gas-phase oxidative addition Ir(C2H4)Cp + HBr → IrH(C2H4)CpBr by ωB97X-D3(BJ) → Ir partial charge in the first reactant (Hirshfeld scheme) 0.16 e, length of the reacting Br–H bond in the second reactant 1.42 Å, Br–H Mayer bond order in the second reactant (reacting bond) 0.99, Hirshfeld partial charge on the Br atom of the second reactant -0.10 e
BiSbTe3 (P2/m), interstitial B, an ordered alloy by DD-RSH-CAM (remark: a charge may not be stable; a lower state may be missing; a further charge may be stable; this method missed its lab check) → maximum stable charge state, q_max 3 e
SiO₂ film on Si₃N₄, N atom (bonded to 1 B at 1.50 Å and 2 Si at 1.75 to 1.78 Å; bonded to the added B; 5.2 Å into the amorphous Si3N4 from the interface) at a Si dangling bond (backed by three N) with B in place of the Si (charge 0; 6.6 Å into the amorphous Si3N4 from the interface) in a stack by r²SCAN ΔSCF on HSE06 geometries (remark: atoms' shifts narrowly missed their lab check; one small model of the interface) → defect-induced shift in the N 1s binding energy of the same atom 0.03 eV
a-InGaZnO (In:Ga:Zn = 2:1:1), Ga atom (bonded to 4 O; 3.74 Å from the defect) at an O vacancy holding one H (charge -1; as H on metal; the missing O was bonded to 1 Ga and 2 Zn; nearest metals Zn at 1.6 Å, Ga at 1.6 Å, Zn at 2.6 Å, Zn at 2.7 Å and Zn at 3.4 Å) by HSE06 on r²SCAN geometries (remark: such values missed their lab check; a learned potential made the glass; it may ionize in a larger cell; metals trap two of the electrons, and in HSE06 such forms are almost never as stable as charge +1) → ⁷¹Ga QCC (C_Q) -9.6 MHz
fluorine-terminated m-ZrO₂(1̄11) with a F surface density of 18.0 nm⁻², reaction Zr(SCH3)3* + F* → Zr vacancy + ZrF(SCH3)3(g) at a top Zr atom (originally bonded to 6 F; already out on the surface, 6.4 Å from its lattice site), rebuilt surface geometry, in-plane cell area 1.33 nm² by rev-vdW-DF2//r²SCAN+rVV10 (remark: not checked against measurements; a state may be metastable; includes a rearrangement of the surface; the surface has many rebuilt forms, and lower ones may exist; the surface is metastable, as it has a lower form) → etch product desorption energy 3.02 eV
WF6 adsorbed on hydroxylated MgO(111), with 13.1 bridging OH per nm², coverage 1.09 per nm², reacted: split into WOF5 (with O from the surface, unbound) and F (on Mg), 1 W-F bond opened by ωB97M-V//r²SCAN+rVV10 (remark: not checked against measurements; other products may be lower) → adsorption energy of the reacted state relative to the gas-phase molecule (negative if exothermic) -2.27 eV
H₂O₂ + Ge(OH)₃(NHGeF₃) reaction yielding GeF₃(OOH) + Ge(OH)₃(NH₂) in water, pure water as a continuum only, non-dissociated solutes at 1 mol/L by DLPNO-CCSD(T)/CBS//B3LYP-D4 plus ωB97M-V/SMD solvation (remark: checked against only a few measurements) → change in Gibbs energy on reaction at 25 °C 29.0 kJ/mol
clean m-HfO₂(1̄11), C atom (in C6H4N3; bonded to N and 2 C; one of 2 alike) of reacted benzotriazole (split into C6H4N3 (on Hf) and H (on O)), adsorption density 0.76 nm⁻² by PBEsol ΔSCF on r²SCAN+rVV10 geometries (remark: its lab check passed, but had no case like this; other products may be lower) → binding energy Eb of the carbon 1s level with respect to the vacuum level of the surface without adsorbates (calibrated to one measured line) 290.33 eV
(100)-oriented orthorhombic Hf₀.₅Zr₀.₅O₂ on amorphous SiO₂, O atom (bonded to 2 Hf at 1.99 to 2.66 Å and 1 Zr at 2.02 Å; 2.9 Å from the defect's centre; 3.1 Å into the orthorhombic Hf0.5Zr0.5O2 from the interface) at an O vacancy (charge 0; 4.5 Å into the orthorhombic Hf0.5Zr0.5O2 from the interface) in a stack by PBEsol ΔSCF on HSE06 geometries (remark: atoms' shifts narrowly missed their lab check; one small model of the interface; the alloy is an ordered stand-in) → defect-induced shift in the O 1s binding energy of the same atom -0.12 eV, O 1s core-level shift in the initial-state approximation, with respect to the same atom in the absence of the defect -0.03 eV, final-state relaxation contribution to the O 1s BE shift vs. the same atom with no defect -0.09 eV
Si–Si bond-breaking reaction in H2O solution between the HF₂⁻ anion and an edge SiH₂-Si unit of the H-saturated Si10 cage representing a silicon (100) facet, associative pathway, 3 additional explicit waters, etchant concentration 1 mol/L by r²SCAN-D4/SMD//B3LYP-D4 (remark: this method missed its lab check; the change with temperature is unreliable; rough, as its top isn't a saddle; B3LYP-D4 and ωB97M-V disagree, so the saddle may be misplaced) → log10 of the Eyring rate constant per bond (s⁻¹) at 80 °C and 1 M etchant -2.5
Ti_ads on Si-terminated C49-TiSi₂(110), outermost atoms shifted to the lowest-energy configuration found without enlarging the as-cut cell by DFT-PBEsol (remark: not checked against measurements; its lowest form is Si vacancy plus Ti on Si's site plus 2 × Si adatom; a lower form of the defect may exist; uses lower magnetic states in which it wasn't relaxed; another, rearranged cut of this plane is lower; this form of the face wouldn't be stable in equilibrium) → ΔEf^eff vs. stoichiometric bulk at 300 °C 0.21 eV
a 2-atom Re cluster on bare AlN(10-10), lowest heaped or upright form by r²SCAN+rVV10 → closest Re···Re contact within the cluster 2.16 Å, distance to the nearest surface N atom 2.18 Å, total Bader charge of the cluster -0.23 e, cluster-projected net spin moment, Hirshfeld scheme 2.1 Bohr magnetons, binding energy of the cluster to the surface, relative to the free cluster in the same frozen geometry (positive if bound) 4.50 eV
oxygen-vacancy–nitrogen complex near the amorphous SiO₂/amorphous InGaZnO₄ interface (model no. 2), 1.2 angstroms inside the InGaZnO₄ (amorphous) from interface 1 by hybrid DFT (HSE06) (remark: one site in one model; the defect moves or rebonds away from this site; a nearby site is lower; a lower state of another sort isn't counted; a lower structure may be missing; not checked against measurements) → N binding energy with EF at the conduction band edge of a-InGaZnO₄ (free-atom reference, positive = bound) 3.75 eV
an O vacancy holding one H in amorphous In-Si oxide (In:Si = 5:1), Fermi level at the conduction band minimum, against ½O2 and ½H2 by HSE06 (relaxed in HSE06) (remark: a learned potential made the glass; not checked against measurements; some of its traps are shallow in r2SCAN, and may ionise in a larger cell; at some sites another trap is over 1 eV lower) → formation energy standard deviation among defect sites, charge -1 0.70 eV
amorphous Al2O3 with 7.2 F per nm², ligand transfer F* + B(CH3)3 → CH3* + BF(CH3)2, which hands CH3 to a top Al atom (originally bonded to 2 O and 2 F), 1.11 nm² cell by RPBE//r²SCAN+rVV10 (remark: r2SCAN+rVV10 missed its lab check on barriers; one patch of a glass that a learned potential made; the surface is metastable, as it has a lower form) → activation energy from the adsorbed state 0.62 eV, transition-state energy relative to the separated reactants 0.92 eV, reverse activation barrier relative to the adsorbed products 0.25 eV
ferroelectric Pca2_1 ZrO₂(001) film sandwiched between Mo(110) electrodes under short-circuit conditions, 8 cation planes thick, bcc Mo strained to fit the film, abrupt single-domain model, polarization counted from cubic fluorite, with 1/2 O removed and 1/2 F added for each outermost cation at its top interface, polarized away from the top interface by r²SCAN+rVV10 (remark: not checked against measurements) → out-of-plane internal field E_int in the film (positive if parallel to the polarization) 0.2 MV/cm